formula, symmetry, system, method, remark, result, expt.
InGa2AlO6, P-1, -, r2SCAN+rVV10, -, magnetic moment 0.0 μ_B/atom, -
Bi1 K3 O4, "P-1, #2", (01-1) surface plane, band alignment in G0W0 (on r2SCAN's bands), about 0.6 eV less on a face of like energy, "E_CBM − E(H⁺/H₂) at pH 7 (G0W0, vacuum energy scale) 2.36 eV", -
Mg2Cd3TeS4, I-4m2, (101) surface, r²SCAN, may be polar, surface energy per unit area 0.5 J/m2, -
CuTaF6, R-3, (01-12) surface, the study of adsorption in HSE06+D4 (starting from r2SCAN+rVV10's structures), -, energy of adsorption of CO from the D4-corrected HSE06 hybrid functional -1.12 eV, -
Ir2 O6 Th1, "P-31m, #162", "neutral vacancy on the O sublattice (V_O), O-rich regime", r²SCAN, -, E_form 3.0 eV, -
Ga1 N1 O2 Zn2, "Cmc2_1, #36", -, HSE, -, calculated energy gap 2.4 eV, -
Cd15 Mg8 S24 Si1, "P1, #1", -, r2SCANh, -, atomic volume 24 Å³ per atom, -
Cl6 Na3 Sm1, "R3, #146", "neutral vacancy on the Sm sublattice (V_Sm), Sm-rich regime", r2SCAN+rVV10, -, E_form 12.5 eV, -
LaY3S6, P21/m, -, an optimally tuned hybrid (PBE-based), -, tuned short-range exact-exchange admixture 28.7 %; quadratic spread of the Wannier function used to tune the functional 2.52 Å², -
Al3 C9 Zr7, "P6_3/mmc, #194", spin-unpolarized, r²SCAN, -, volumetric mass density 5.75 g/cc; cohesive energy per atom 7.09 eV/atom; density of states at the Fermi level 0.153 per eV per atom, -
monazite-type LaAsO4, P21/c, -, r2SCAN+rVV10, -, enthalpy of formation -2.7 eV/atom, "formation enthalpy -1556.9 kJ/mol, or -2.6894 eV/atom (298 K)"
MnP-type nickel monosilicide, "Pnma, #62", -, r²SCAN, -, modulus of elasticity in shear 92 GPa; E 236 GPa, NiSi (Pnma): Young's modulus 132 GPa (average for polycrystalline thin film)
Bi2 In2 Se5, "P3m1, #156", -, r2SCAN+rVV10, -, enthalpy of formation -0.5 eV/atom, -
N8 Ti7 V1, "Fm-3m, #225", "neutral vacancy on the N sublattice (v_N), N-rich regime", r²SCAN, -, E_form 3.0 eV, -
Ca2 O7 Sr1 Ti2, "I4/mmm, #139", -, HSE, -, atomic volume 12 Å³ per atom, -
RuN2, Pnnm, (001) surface, r²SCAN, -, electron work function 3.9 eV, -
strontium magnesium tungstate (Sr2MgWO6), "I4/m, #87", -, "an optimally tuned hybrid (PBE-based, with a spin-orbit correction)", -, calculated smallest vertical gap minus fundamental gap at the optimally tuned hybrid level 0.02 eV, -
C1 In1 Mn3, "Pm-3m, #221", (100) surface plane, r²SCAN, -, surface energy per unit area 1.4 J/m2, -
D022 hafnium trialuminide, -, -, r2SCAN+rVV10, -, crystal elongation from the Wulff construction 1.09; ECS flatness 1; area fraction of the dominant facet family in the Wulff shape 42 %; area-averaged γ of the equilibrium crystal shape (ECS) 1.91 J/m2; 5 nm particle formation energy -0.167 eV/atom; Wulff shape sphericity Ψ 0.95, -
Ge1 Sc4 Te4, "C2/m, #12", -, r2SCAN+rVV10, -, magnetic moment 0.0 μ_B/atom, -
As2 Ni4 Sr1, "R-3m, #166", -, GGA-PBEsol, -, magnetic moment 0.0 μ_B/atom, -
Mn3Pd4, I4/mmm, -, r²SCAN, -, volumetric mass density 9.48 g/cc; decomposition energy (negative if stable) 16 meV/atom; cohesive energy per atom 4.22 eV/atom; density of states at the Fermi level 0.24 per eV per atom, -
Hf1 N2 Sr1, "P4/nmm, #129", -, r²SCAN, -, K_0 122 GPa, -
Au2GaAlSe4, I-4, -, G0W0 from r2SCAN (with r2SCAN's spin-orbit coupling added), -, calculated minimum direct band gap (G0W0+SOC) 0.62 eV; calculated minimum direct gap minus fundamental gap from G0W0 with spin-orbit coupling 0.00 eV, -